an intermediate of the gas-phase reaction SiCl(CH3)3 + Si(NH2)(OSiH3)3 → Si(CH3)3(NH2) + SiCl(OSiH3)3 (singlet, whose only reacting bonds are the old Si-N and the new Si-N; second reactant: a molecular model of an amino group on oxide; surface modeled: silicon oxynitride) was studied in ωB97X-D3(BJ), where its r_Si–Cl (bond formed during the reaction) equals 3.34 Å and its Mayer bond order of the new Si–Cl bond made by the reaction equals 0.14.
the gas-phase reaction TeMe(OiPr) → TeMe + OiPr was studied in CCSD(T)//PBE0-D3(BJ) (remark: not checked against measurements; spin-orbit coupling is treated only roughly), where its bond strength as the dissociation enthalpy at T = 298 K equals 223.5 kJ/mol.
Pca2_1 HfO2:W with 6.25% W and 3.12% charge-compensating vacancies, both on the cation sublattice (relaxed lattice parameters and positions (zero stress), one Hf29W2O64 SQS, no configurational averaging) was studied in r²SCAN (remark: not checked against measurements), where its orientationally averaged ε_∞ equals 4.81.
Within r²SCAN, the (N(i)–N(i)) defect complex in m-hafnium oxide (charge state -2, at the O site coordinated by 3 Hf at 2.04–2.14 Å) is found to have a net atomic charge from Bader analysis for one O atom 2.8 Å from the center of the defect of -1.28 e, a q_Bader(O) averaged over 2 atoms 3.0 Å from the defect center of -1.33 e, a net atomic charge from Bader analysis for one Hf atom 3.2 Å from the center of the defect of 2.62 e, a net atomic charge from Bader analysis for one Hf atom 3.3 Å from the center of the defect of 2.61 e, a net atomic charge from Bader analysis for one O atom 3.3 Å from the center of the defect of -1.34 e and a partial charge q from Bader analysis of one O atom 3.4 Å away from the defect center, the lower in signed value of 2 types there of -1.33 e.
Within r2SCAN+rVV10, the reaction SiH4(g) → SiH3* + H* (dissociative adsorption; SiH3 goes to the C atom and H to the Si atom) at an atom of a step's edge and a top atom bonded to it (bare C and bare Si) on otherwise H-covered 4H-SiC(0001) with bilayer steps (2.62 nm² cell) is found to have a product-state bond length of the newly formed Si–C bond of 1.91 Å and a product-state bond length of the newly formed H–Si bond of 1.49 Å.
Within r2SCAN+rVV10, polar orthorhombic (Pca21) HfO2 with 25% Zr on the cation sites, the dopants filling adjacent cation planes in turn, normal to the b axis (polarization flipped uniformly in a stress-free Hf24Zr8O64 cell, Pbcm route with oxygen moving to the other side of the cation planes) (remark: not checked against measurements) is found to have a polarization reversal barrier of 158.2 meV per formula unit, a ΔE between final and initial polarization states, E_final − E_initial, with dopants kept on their original sites of -0.1 meV per formula unit and a c-axis spontaneous polarization, half the polarization change on switching of 67.7 μC/cm².
Within RPBE//rev-vdW-DF2, the reaction C2H6* → C2H5* + H* on Al-terminated Al3Ti(110) is found to have an E_TS − E_IS, with the adsorbed reactant as initial state of 1.84 eV and a saddle-point energy with respect to the gaseous reactant of 1.92 eV.
Within LDA on rescaled PBEsol geometries, the densely packed, square-faceted A step on the (111) facet of cubic Rh (rhodium) in Fm-3m, No. 225 (not reconstructed, height of one monolayer) (remark: the same calculation in r2SCAN+rVV10 missed its lab check) is found to have a step energy ratio β/β_B (per unit length, B = close-packed step with a triangular microfacet) of 1.08 and a step formation energy β per unit length extrapolated to infinite terrace width from 6.2–13.1 Å wide terraces of 221.5 meV/Å.
Within r2SCAN+rVV10, the etch step *RuF4 + *F → RuF5(g) (the Ru is an adatom, and takes F from the terrace) on Ru(0001) whose terrace holds 8.9 F atoms per nm² (surface unit cell of 1.01 nm²) (remark: not checked against measurements) is found to have an energy change of the surface reaction up to the adsorbed products, without desorption of -0.07 eV.
Within r²SCAN, polar orthorhombic (Pca21) HfO2 with La on 12.5% of the cation sites and compensating vacancies on 3.12% of the O sites (relaxed lattice parameters and positions (zero stress), one Hf28La4O62 SQS, no configurational averaging) is found to have a mean static k value at fixed strain of 24.6, a clamped static relative permittivity along a (long axis) of 23.1, a κ along b (static, fixed strain) of 24.6 and a κ along the polar axis c (static, fixed strain) of 26.1.
Within rev-vdW-DF2, CH2N/Al3Ta(110) (Al-terminated) is found to have a shortest C–Ta bond length between adsorbate and surface of 2.46 Å, a shortest N–Al bond length between adsorbate and surface of 1.88 Å, a shortest N–Ta bond length between adsorbate and surface of 2.34 Å, a r(C–H) within the adsorbate of 1.10 Å and a r(C–N) within the adsorbate of 1.39 Å.
A free-standing [0001] NW (diameter 0.79 nm) of hexagonal Pd2Si (palladium silicide) in P-62m, No. 189 (12 atoms per unit cell, composition Pd8Si4) was studied in r²SCAN, where its proportion of bulk bonds up to 3.06 Å long missing from the unrelaxed as-cut structure equals 33 % and its ratio of undercoordinated to total atoms N_uc/N_tot for the ideal bulk truncation equals 75 %.
Within transition-state theory on r2SCAN+rVV10, the reaction O-Ru(EtCp)* + O3 → O-Ru(EtCpO3)* (oxidant's insertion; following O-H* + Ru(EtCp)(dmpd) → O-Ru(EtCp)* + Hdmpd; the grafted Ru is bonded to one O and one OH of the surface; dmpd = 2,4-dimethylpentadienyl) on OH-terminated α-cristobalite SiO2(101), 4.9 single SiOH/nm² (surface cell area 1.63 nm²) (remark: not checked against measurements; a spin crossing wasn't calculated; its electronic state is in doubt; one determinant describes ozone poorly; the surface has already gained unpaired spins) is found to have a log10 k (s⁻¹) for barrier crossing from the adsorbed state, 100 °C of 2.9, a log10 k (s⁻¹) for barrier crossing from the adsorbed state, 200 °C of 5.1, a log10 k (s⁻¹) for barrier crossing from the adsorbed state, 300 °C of 6.5 and a log10 k (s⁻¹) for barrier crossing from the adsorbed state, 400 °C of 7.5.
La-doped rutile TiO2 with 2 La replacing Ti and 1 O vacancy per 8 formula units (lowest-energy configuration found, (110) film under 0% biaxial strain, space group P1, ideal rutile axes with a ≤ b, single domain, constant strain, 0 K) was studied in r2SCAN+rVV10 with PBEsol's Born charges and ε∞ (remark: this method missed its lab check; the rutile cell is partly reconstructed; for one orientation of the dopants; undoped rutile TiO2 comes out much too soft), where its relative permittivity normal to the film between −1 and +1 MV/cm equals 13.9, its electric-field-induced polarisation normal to the film plane at 1 MV/cm equals 1.14 μC/cm² and its dielectric energy storage density under a field of 1 MV/cm perpendicular to the film equals 0.57 J/cm³.
Within optB88-vdW//rev-vdW-DF2, the reaction Ti(CH3CH(CH3)O)3(NH2)* → Ti(CH3CH(CH3)OH)(CH3CH(CH3)O)2(NH)* on N/Ti-terminated TiN(100) (remark: this method puts whole depositions too far uphill) is found to have a reaction energy relative to isolated adsorbed species, without coadsorbate interactions of 1.69 eV.
The reaction GaCH3(g) + H* → GaH(CH3)* (insertion in a surface bond) at a surface Ge atom next to Si on H-covered Si(001)-2×1 (2.36 nm² cell) was studied in rev-vdW-DF2//r2SCAN+rVV10 (remark: not checked against measurements), where its pre-reaction adsorption energy (negative = energetically favorable) equals -0.60 eV and its ΔE_rxn (separated reactants → product) equals -1.22 eV.
S(W) in cubic W (tungsten) in Im-3m, No. 229 was studied in r²SCAN (remark: not checked against measurements), where its relative formation energy of S (most stable site = 0) equals 0.00 eV.
Within r2SCAN-D4//ωB97X-D3(BJ), the gas-phase oxidative addition Pt(acac)2 + H2O → PtH(acac)2(OH) (acac: acetylacetonate) (remark: the same calculation in ωB97M-V missed its lab check on transition metals' reaction enthalpies; a species has a lower, rearranged form) is found to have a heat of reaction ΔH at 298 K of 72.8 kJ/mol.
the first transition state in the aqueous cleavage of the Si-O bond of Si(OH)2-O in the ring Si(OH)2O(SiH2O)3 (a cluster model of SiO2) by H3PO4 (3 further explicit waters, etchant at 1 mol/L, associative path; at this point: Si-O forms) was studied in ωB97M-V/SMD//B3LYP-D4, where its Si-O WBO (bond to leaving group) equals 0.66, its IAO atomic charge at the Si centre equals 1.90 e, its IAO-derived partial atomic charge on the O being displaced equals -0.99 e and its WBI(Si–O, forming) equals 0.23.
Within r²SCAN, an O atom (bonded to 1 In and 3 Zn; 3.19 Å from the defect) at an O vacancy holding one H (charge -1; as H on metal; the missing O was bonded to 2 In and 1 Ga; nearest metals Ga at 1.9 Å, In at 2.0 Å, In at 2.2 Å, Zn at 3.3 Å and Zn at 3.4 Å) in amorphous InGaZnO4 of low density (4.75 g/cm³) (remark: such values missed their lab check; a learned potential made the glass; the structure isn't a minimum in HSE06; metals trap two of the electrons, and in HSE06 such forms are almost never as stable as charge +1) is found to have a nuclear quadrupole coupling constant C_Q of ¹⁷O of 2.92 MHz and an EFG asymmetry parameter η of 0.20.
Hf on the Zr sublattice at the 180° domain boundary on (110) in polar orthorhombic Hf0.5Zr0.5O2 (Pca2_1, No. 29) (with the tetragonal pattern reversed and the polar layers in register, cations ordered in planes that alternate along c, charge 0, defect at (0, 0.5, 0.5) of the non-polar parent's cell, one defect per 74 Å² of wall) was studied in r2SCAN on r2SCAN+rVV10 geometries (remark: not checked against measurements), where its binding energy of the defect to the domain wall, positive for attraction equals 0.007 eV and its absolute energy difference between the two domains equals 0.001 eV.
Within RPBE-D3//r2SCAN+rVV10, adsorbed SO2 on clean anatase-TiO2(101) (adsorbed without dissociation, 0.86/nm²) (remark: not checked against measurements) is found to have an adsorbate binding energy E_b (more negative = stronger binding) of -0.35 eV.
the splitting of MoO(OH)Cl2* into MoOCl2* and OH* on the Mo3Si(110) surface with silicon as the outermost layer was studied in rev-vdW-DF2, where its breaking Mo-O bond distance at the TS equals 2.67 Å, its ν‡ (magnitude of the imaginary frequency, fixed slab) equals 132 cm^-1, its q_ads(TS), net Bader charge equals -2.18 e and its ZPE difference between transition state and initial state equals -0.04 eV.
Within PBEsol on HSE06 geometries, the (Se(Si)–V(Si)) defect complex in Si (silicon) (charge +1, spin 1/2, about Cs symmetry, nucleus: Si with 4 Si at 2.35 to 2.36 Å, 5.92 Å from the atom with the most spin, mean of 2 alike) (remark: the isotropic part lacks core polarization) is found to have a ²⁹Si Fermi contact term of -12.0 MHz and an anisotropic HF interaction constant b for ²⁹Si (defined by A∥ = a + 2b) of -1.97 MHz.